Computed values

Task: estimate the Boltzmann equation in the hybrid HSE06 result for trigonal thulium oxysulfide (P-3m1, no. 164).
Answer: relative coherence contribution to the lattice thermal conductivity at room temperature (BTE, HSE06) 0.68 %, lattice thermal conductivity anisotropy κ_max/κ_min at room temperature (HSE06) 1.55, HSE06 lattice thermal conductivity along the least conductive direction at room temperature 10.77 W/(m K), average frequency-normalised phonon broadening at room temperature at the HSE06 level 1.1 % and mean phonon thermal conductivity at room temperature from Boltzmann transport with the HSE06 hybrid functional 14.68 W/(m K)

Task: estimate the Boltzmann equation in the hybrid HSE06+D3 result for rhombohedral Ge3Te4 (R-3m, no. 166) (remark: relaxed again to a c axis 7% shorter than its try's).
Answer: relative coherence contribution to the lattice thermal conductivity at room temperature (BTE, HSE06) 6.78 % and average frequency-normalised phonon broadening at room temperature at the HSE06 level 1.8 %

Q: What does Boltzmann equation in the hybrid HSE06 give for monoclinic ScV2O6 (Cm, no. 8)?
A: The relative coherence contribution to the lattice thermal conductivity at room temperature (BTE, HSE06) is 17.43 % and the average phonon linewidth-to-frequency ratio at room temperature from the Boltzmann transport equation with HSE06 is 4.40 %.

Q: What does Boltzmann equation in the hybrid HSE06 give for monoclinic RbAgHfTe3 (P21/m, no. 11)?
A: The relative coherence contribution to the lattice thermal conductivity at room temperature (BTE, HSE06) is 11.71 %, the κL,max/κL,min at room temperature (HSE06, BTE) is 4.09, the lattice contribution to the thermal conductivity at room temperature, minimized over direction (Boltzmann equation, HSE06 hybrid functional) is 0.32 W/(m K), the average phonon linewidth-to-frequency ratio at room temperature from the Boltzmann transport equation with HSE06 is 4.22 % and the Tr(κph)/3 at room temperature at the HSE06 level is 0.90 W/(m K).